First-principles data

Task: estimate the DFT (r2SCAN) result for ReB2-type B2Ru [P63/mmc].
Answer: Ru 4d orbital occupancy per atom 7.0, mean energy of the filled ruthenium 4d states measured from the Fermi level -4.52 eV, B 2p orbital occupancy per atom 2.4 and mean energy of the filled boron 2p states measured from the Fermi level -5.89 eV

Task: estimate the r²SCAN+rVV10 result for Ba4S [Pm-3m].
Answer: Ba 5p orbital occupancy per atom 6.0, mean energy of the filled barium 5p states measured from the Fermi level -14.54 eV, S 3p orbital occupancy per atom 5.5 and mean energy of the filled sulfur 3p states measured from the Fermi level -3.62 eV